[GGA-PBEsol] C₆Ta₅W (C222): density of states within about 0.4 eV of the Fermi level = 0.402 states/eV per atom, shear modulus (Hill average) = 75.06 GPa, Young's modulus (Hill average) = 204.2 GPa, Poisson's ratio (Hill average) = 0.360, longitudinal speed of sound in a polycrystal = 5.388 km/s, transverse speed of sound in a polycrystal = 2.516 km/s
[optPBE-vdW] AlInZnZr (Pmmm): density of states within about 0.4 eV of the Fermi level = 0.293 states/eV per atom, highest zone-centre vibration of the computed cell = 294.5 cm⁻¹
[r²SCAN] CoCuCrS4 (P222) (remark: doubtful): density of states within about 0.4 eV of the Fermi level = 0.351 states/eV per atom, spin polarisation near the Fermi level = -94.21 %, largest spin moment on one atom = 1.928 μB
[HISS] AuBi₃Cu₂Mg₆ (Immm) (remark: doubtful): density of states within about 0.4 eV of the Fermi level = 0.298 states/eV per atom
[GGA-PBEsol] Ba₃CaFe₂S₉ (P3m1) (remark: not the ground state): density of states within about 0.4 eV of the Fermi level = 0.838 states/eV per atom, largest spin moment on one atom = 1.925 μB
[GGA-PBEsol] B₄Ca₂Co₄NO (Cmmm), +2.4% uniaxial strain along [100]: density of states within about 0.4 eV of the Fermi level = 0.543 states/eV per atom, energy relative to the unstrained cell = 5.451 meV/atom, uniaxial stress, positive in tension = 6.931 GPa
[r²SCAN] Ag₄Ga₄Sc₃Zr (C2/m): density of states within about 0.4 eV of the Fermi level = 0.621 states/eV per atom, highest zone-centre vibration of the computed cell = 249.5 cm⁻¹, energy of mixing from ScAgGa and ZrAgGa in the P63/mmc structure = 1.710 meV/atom
[r²SCAN] GeHfMo (Pnma), +0.5% uniaxial strain along [010]: density of states within about 0.4 eV of the Fermi level = 0.415 states/eV per atom, energy relative to the unstrained cell = 0.190 meV/atom, uniaxial stress, positive in tension = 0.744 GPa
[r²SCAN-L] Au₂B (Pnnm): density of states within about 0.4 eV of the Fermi level = 0.312 states/eV per atom
[vdW-DF3-opt2] Hf2Ti3Ir (R-3m): density of states within about 0.4 eV of the Fermi level = 1.239 states/eV per atom
[vdW-DF2] As₂La₄Ni₄PSb (Imm2): density of states within about 0.4 eV of the Fermi level = 0.521 states/eV per atom
[HSEsol] As₂CrHf (P3̄m1), -2% biaxial strain in the (0001) plane: density of states within about 0.4 eV of the Fermi level = 0.301 states/eV per atom, largest spin moment on one atom = 3.256 μB, energy relative to the unstrained cell = 8.857 meV/atom, mean in-plane stress, positive in tension = -4.043 GPa
[HISS] C₄Cr₃Nb (Pm3̄m): density of states within about 0.4 eV of the Fermi level = 0.155 states/eV per atom, spin polarisation near the Fermi level = 73.46 %, shear modulus (Hill average) = 179.9 GPa, Young's modulus (Hill average) = 441.4 GPa, highest zone-centre vibration of the computed cell = 653.1 cm⁻¹, largest spin moment on one atom = 2.614 μB
[SG4] In₄LuS₈Sc (C2/m), -2% biaxial strain in the (010) plane: density of states within about 0.4 eV of the Fermi level = 0.385 states/eV per atom
[WC] GdLaNO (P2/m): density of states within about 0.4 eV of the Fermi level = 0.317 states/eV per atom, spin polarisation near the Fermi level = -18.95 %, largest spin moment on one atom = 6.889 μB
[GGA-PBEsol] AgGe2P3 (Cm): density of states within about 0.4 eV of the Fermi level = 0.150 states/eV per atom, highest zone-centre vibration of the computed cell = 393.4 cm⁻¹
[v2-sregTM] CaMo₂O₄ (Cmcm): density of states within about 0.4 eV of the Fermi level = 0.296 states/eV per atom
[r²SCAN] Zr4FeCo (I422): density of states within about 0.4 eV of the Fermi level = 0.939 states/eV per atom
[HSE] tungsten monohydride (WH) (P6₃/mmc): density of states within about 0.4 eV of the Fermi level = 0.281 states/eV per atom
[r²SCAN] Ta4V3 (P6/mmm): density of states within about 0.4 eV of the Fermi level = 0.963 states/eV per atom
[rVV10] ordered TaSe₀.₇₅S₁.₂₅ (P3m1), on the lattice of Pd4Se3S5: density of states within about 0.4 eV of the Fermi level = 0.662 states/eV per atom
[MS-PBEl] ordered Hf₀.₅Ti₀.₅Ir₃ (Fm3̄m): density of states within about 0.4 eV of the Fermi level = 0.700 states/eV per atom, energy of mixing from TiIr3 and HfIr3 in the Pm-3m structure = 13.75 meV/atom
[HSE] Hf₂N₆TaZr₃ (R32): density of states within about 0.4 eV of the Fermi level = 0.241 states/eV per atom
[r²SCAN] Rh3Sn (Fmmm): density of states within about 0.4 eV of the Fermi level = 1.050 states/eV per atom
[GGA-PBEsol] ZrNb3Pd4Ga4 (Cm): density of states within about 0.4 eV of the Fermi level = 0.444 states/eV per atom, shear modulus (Hill average) = 70.52 GPa, Young's modulus (Hill average) = 186.5 GPa, highest zone-centre vibration of the computed cell = 263.8 cm⁻¹, energy of mixing from NbPdGa and ZrPdGa in the I4mm structure = 3.296 meV/atom, Poisson's ratio (Hill average) = 0.323
[r²SCAN] CCd₂ (Fm3̄m): density of states within about 0.4 eV of the Fermi level = 0.113 states/eV per atom, highest zone-centre vibration of the computed cell = 381.8 cm⁻¹
[LDA] Au₆Sb₃SeTe₂ (Cm): density of states within about 0.4 eV of the Fermi level = 0.414 states/eV per atom
[GGA-PBEsol] Mo₅Ti (P1̄): density of states within about 0.4 eV of the Fermi level = 0.587 states/eV per atom
[r²SCAN] Co₃NiSnY (P2/m): density of states within about 0.4 eV of the Fermi level = 0.726 states/eV per atom, spin polarisation near the Fermi level = -32.13 %, highest zone-centre vibration of the computed cell = 294.2 cm⁻¹, largest spin moment on one atom = 1.900 μB, energy of mixing from YNi4Sn and YCo4Sn in the Cmmm structure = 28.69 meV/atom
[GGA-PBEsol] CuNiRuTi₃ (P4mm): density of states within about 0.4 eV of the Fermi level = 1.042 states/eV per atom, highest zone-centre vibration of the computed cell = 297.4 cm⁻¹
[revTPSS] Sc₆SiSn₂Te₃ (C2/m), at 1 GPa: density of states within about 0.4 eV of the Fermi level = 0.319 states/eV per atom
[r²SCAN] B₂HfNi₂ (Fmmm): density of states within about 0.4 eV of the Fermi level = 0.507 states/eV per atom